Computed values

P4/nmm CaHBr(001) on Fd-3m Ge(100) / r2SCAN+rVV10 with HSE06 band edges / VBO (CaHBr relative to Ge) -2.25 eV / CBO (CaHBr relative to Ge) 2.23 eV
tetragonal niobium arsenide (103)/monoclinic alumina(100) junction / r2SCAN+rVV10 (remark: this method failed a lab check: work of separation) / ideal work of separation (W_sep) 0.358 J/m²
tetragonal titanium aluminide (110)/orthorhombic SrNbO3(010) junction / r2SCAN+rVV10 / ideal work of separation (W_sep) 2.83 J/m² / minimum interfacial distance 1.91 angstrom / Φ(TiAl) − Φ(SrNbO3) 2.24 eV
P3121 BaZnO2(0001) on Pmn21 Cu3AsS4(110) / r2SCAN+rVV10 / ideal work of separation (W_sep) 0.870 J/m² / minimum interfacial distance 1.89 angstrom / interface dipole -1.13 eV
monolayer molybdenum ditelluride stacked on monolayer WTeSe / r2SCAN+rVV10 / Eb 17.4 meV/Å² / d_int 3.70 angstrom / interface dipole -0.0574 eV
cubic rubidium hydride (110)/rhombohedral antimony telluride (0001) junction / r2SCAN+rVV10 with HSE06 band edges / VBO (RbH relative to Sb2Te3) -0.280 eV / CBO (RbH relative to Sb2Te3) 3.41 eV
F-43m ZnSe(110) on Pm-3m SrZrO3(100), fit 3 / r2SCAN+rVV10 / ideal work of separation (W_sep) 0.779 J/m² / minimum interfacial distance 2.01 angstrom / interface dipole 2.18 eV
GaAs0.125Sb0.875/InP on InP(001) / HSE06 + spin-orbit coupling / CBO (InP relative to GaAs0.125Sb0.875) -0.453 eV / VBO (GaAs0.125Sb0.875 relative to InP) 1.18 eV / calculated bandgap of GaAs0.125Sb0.875 0.659 eV / calculated bandgap of InP 1.38 eV